Task: estimate the GGA-PBEsol result for NbCoCu (space group Imma, orthorhombic) (+2.4% uniaxial strain along [001], other dimensions held).
Answer: density of states N(E) averaged over approximately E_F ± 0.2 eV 1.302 states/eV per atom, degree of spin polarisation around E_F 6.97 %, largest single-site spin moment (m_max) 0.274 μ_B, strain energy per atom 6.567 meV atom⁻¹ and uniaxial tensile stress (negative in compression) 7.072 GPa

Q: What does GGA-PBEsol give for orthorhombic BaBr2 (space group Pnma) (remark: doubtful)?
A: The hole conductivity effective mass (directional harmonic mean) is 0.867 m_0.

Q: What does PET-MAD-S 1.6 (machine-learned potential) give for ordered In0.5Ga0.5P0.625As0.375 (space group Cm, monoclinic) (Cm order with 58% unlike pairs)?
A: The formation energy from the elements is -0.41 eV/atom.

Q: What does LAK give for Ta3VO10 (space group Pm, monoclinic) (remark: doubtful)?
A: The CBM effective mass is 1.73 m_0.

Task: estimate the DFT-LDA result for ZnGe2SnTe5 (space group P3m1, trigonal).
Answer: density of states N(E) averaged over approximately E_F ± 0.2 eV 0.527 states/eV per atom

Q: What does r²SCAN give for Sr2SnNbO6 (space group P4/mmm, tetragonal)?
A: The density of states N(E) averaged over approximately E_F ± 0.2 eV is 0.324 states/eV per atom.

Q: What does GGA-PBEsol give for CaF2 (space group Fm-3m) (+4.5% shear strain between [001] and [110])?
A: The strain energy per atom is 2.785 meV atom⁻¹ and the σ_shear is 1.490 GPa.

Q: What does vdW-DF2 give for pyrochlore Lu2Ti2O7 (at 4 GPa) (remark: doubtful)?
A: The hole conductivity effective mass (directional harmonic mean) is 1.189 m_0.